Simulation summary

formula; system; theory; remark; result
clean RuAl(110) slab; Ru atom (bonded to 6 C, and to Al of the surface) of intact adsorbed (benzene)(1,3-cyclohexadiene)ruthenium, adsorbed at a surface density of 1.00 × 10¹⁴ per cm²; r²SCAN on r²SCAN+rVV10 geometries; "partly dissociated, with a bond stretched by over 18%; at best metastable, as a reacted form is lower"; "Bader atomic charge q(Ru) in the electronic ground state 0.06 e; final-state Bader charge of Ru, including the core-hole charge -0.18 e; gain in QTAIM electron population of the adsorbate due to the core hole (exaggerates the charge transfer) 0.93"
(2×2)-O_hcp/Ru(0001) at θ_O = 0.25; "surface Ru atom (bonded to 9 Ru, and to O of the adsorbate; 1.2 Å below the adsorbate-free surface's top heavy atom) beside intact adsorbed CF3COOH, adsorbed at a surface density of 0.99 × 10¹⁴ per cm²"; r²SCAN on r²SCAN+rVV10 geometries; -; "Bader atomic charge q(Ru) in the electronic ground state 0.17 e; final-state Bader charge of Ru, including the core-hole charge -0.13 e"